First-principles data

Ba-Au-Ga-Al compound BaAuGa$_2$Al in I$\bar{4}$m2, #119; optPBE-vdW; mean density of states in a window of roughly ±0.2 eV centred on E$_F$: 0.451 states/eV per atom